Calculated properties

Q: What does DFT (r2SCAN) give for LiAgC2 in P-6m2?
A: The volume per atom is 16.4 Å³ per atom.

Task: estimate the hybrid DFT (HSE06) result for 2H-NiCsF3.
Answer: computed band-gap energy 6.19 eV

Task: estimate the r2SCAN+U result for the potassium iron oxide KFeO2 in R32, no. 155.
Answer: crystallographic density Dx 3.26 g/cm³ and energy relative to the most stable decomposition products 26 meV atom⁻¹

Q: What does DFT (r2SCAN) give for Ta2MnB2 in P4/mbm?
A: The net magnetic moment μ is 0.00 Bohr magnetons per atom.